First-principles data

crystal	space group	case	method	result
rhombohedral ordered RbMg$_{0.5}$Hg$_{0.5}$F$_3$	R-3m	-	HSE06	calculated lowest direct bandgap 5.09 eV
cubic Cu$_4$B$_{12}$S$_7$	F4$_1$32	-	r2SCANh	calculated lowest direct bandgap 1.28 eV; volumetric mass density 3.43 g/cm^3; E$_{compound}$ − E$_{competing}$ phases 132 meV/atom
tetragonal CuCdF$_4$	I4/mcm	-	r2SCAN	calculated lowest direct bandgap 2.29 eV
Y2BeO4	Pnma	-	HSE06	calculated lowest direct bandgap 5.41 eV
rhombohedral Ba$_3$Lu$_2$Hf$_3$O$_{12}$	R3	-	HSE06	calculated lowest direct bandgap 5.84 eV; volumetric mass density 8.59 g/cm^3; E$_{compound}$ − E$_{competing}$ phases 69 meV/atom
FeAsTe	P21/c	no spin	r2SCAN	calculated lowest direct bandgap 0.93 eV
SrCaSi2N4	C2	-	r2SCAN	calculated lowest direct bandgap 4.24 eV
tetragonal potassium selenide	P4$_2$/mnm	-	HSE06	calculated lowest direct bandgap 2.30 eV
hexagonal RaBa$_2$Cl$_6$	P-62m	-	r2SCAN0	calculated lowest direct bandgap 6.93 eV; volumetric mass density 4.36 g/cm^3; E$_{compound}$ − E$_{competing}$ phases 19 meV/atom
Cs2NiSb2	Pnma	-	HSE06	calculated lowest direct bandgap 1.71 eV
monoclinic MnFeO$_2$	C2/m	-	r2SCAN+U	calculated lowest direct bandgap 1.72 eV
NaBeBr3	C2	-	HSE06	calculated lowest direct bandgap 5.90 eV
tetragonal Bi$_3$O$_3$SCl	P4/nmm	-	HSE06	calculated lowest direct bandgap 2.12 eV
orthorhombic ordered BeSe$_{0.6}$S$_{0.4}$	Cmc2$_1$	-	HSE06	calculated lowest direct bandgap 4.33 eV; volumetric mass density 3.62 g/cm^3; E$_{compound}$ − E$_{competing}$ phases 13 meV/atom
Sr2CoRuO6	C2/m	-	r2SCAN+U	calculated lowest direct bandgap 0.73 eV
triclinic Be$_3$BrF$_5$	P1	-	HSE06	calculated lowest direct bandgap 7.15 eV